Calculated properties

ZrF3(CO) + F⁺ + 2e⁻ channel in the electron ionization of gas-phase ZrF4(CO) by CCSD(T)//ωB97X-D3(BJ) (remark: not checked against measurements) → thermochemical onset at 0 K 23.98 eV